Simulation summary

[DFT-LDA] Hg6Se3Te4Zn (Cm), Se_{Hg}[0] center (site 5 of 6), 42-atom cell, μi = μi(pure element) (remark: doubtful: it includes the strain energy of another functional's geometry): formation energy = 1.74 eV
[HSE] CdCl6CrTl (P312), Cd_{Cl}[0] center, supercell of 27 atoms: calculated widest gap near the Fermi level = 2.117 eV, calculated gap between filled and empty levels = 2.117 eV, net spin moment of the cell = 10 μB, largest spin moment on one atom = 3.574 μB
[PET-OMat-S (machine-learned potential)] TiWCu (P4/nmm), (100) surface, 7.8 Å film: surface energy = 2.64 J/m2
[r²SCAN] Bi3In4O8Sb (R-3m) (remark: doubtful): density of states within about 0.4 eV of the Fermi level = 0.169 states/eV per atom